DFT results

| Formula | Symmetry | System | Method | Unit-cell parameter a [angstrom] | Unit-cell edge length b [angstrom] | Unit cell dimension c [angstrom] | ρ [g/cc] | Nearest-neighbor distance averaged over all atoms [angstrom] | Shortest Ge–X distance (X in the first shell) [angstrom] |
|---|---|---|---|---|---|---|---|---|---|
| GeN₄Si₂ | #9 | (010) plane strained biaxially by +0.5% | GGA-PBE | 6.634 | 9.395 | 5.769 | 4.166 | 1.772 | 1.847 |